Computed values

Calculations on the (100) surface of Ta2Nb (I4/mmm) (6.6 Å film) with r2SCAN meta-GGA yield a surface energy per unit area of 2.83 J/m².
With r2SCAN meta-GGA, we obtain for AgCuIn2S4 (I-42m) an effective mass of electrons of 0.08 m_0.
Calculations on the (11-20) surface of HgZn2S3 (R3m) (5.8 Å film) with r2SCAN meta-GGA yield a conduction band minimum below the vacuum level of 3.93 eV.
Calculations on a Sb dopant on a Se site (Sb(Se)) (site 3 of 7) in ordered In0.125Ga0.875Te0.125Se0.875 (P3m1) (1 in 21) with HSE06+D3(BJ) yield a calculated largest Eg near the Fermi energy of 0.461 eV, a calculated highest occupied to lowest unoccupied eigenvalue gap of 0.000 eV, a net spin magnetic moment per cell of 1 μ_B and a largest local spin magnetic moment μ_spin of 0.215 μ_B.